Simulation summary

crystal	space group	functional	mixing energy relative to Hf2Fe2IrRhAl2 and Hf2Fe2IrRhIn2 in the P-4m2 structure [meV/atom]
orthorhombic Hf4Fe4Ir2Rh2Al3In	No. 42	DFT-r2SCAN	5.270